DFT results

When TaWCo4 intermetallic (P-6m2, hexagonal) is calculated with PBEsol, the formation energy is -0.2 eV/atom.
We ran r2SCAN on the titanium tantalum oxide TiTaO4 (I4_1md, tetragonal) and found that its formation energy is -3.1 eV/atom.
When portlandite (CaH2O2) is calculated with PBE+D3(BJ), the formation energy is -2.0 eV/atom. In experiments on it, the formation enthalpy is -986.09 kJ/mol, or -2.044 eV/atom (single crystal, 298.15 K, solution calorimetry).
When a sheet of In2SeS (P-3m1) (1 layer) is calculated with PBE+D3(BJ), the formation energy is -0.5 eV/atom.
We ran r2SCAN+D3(BJ) on a 2D sheet of In4Te2SeS (Cm, monoclinic) (1 layer) (remark: doubtful: it includes the strain energy of another functional's geometry) and found that its formation energy is -0.5 eV/atom.
We ran PET-OMAD-S (machine-learned potential) on RuRh intermetallic (C2, monoclinic) and found that its formation energy is 0.0 eV/atom.
When SiCO4 (Cc, monoclinic) is calculated with PBE+D3 (remark: doubtful: it includes the strain energy of another functional's geometry), the formation energy is -1.7 eV/atom.
When a sheet of Sn2GeSe6 (C2/m) (1 layer) is calculated with r2SCAN+D3(BJ), the formation energy is -0.3 eV/atom.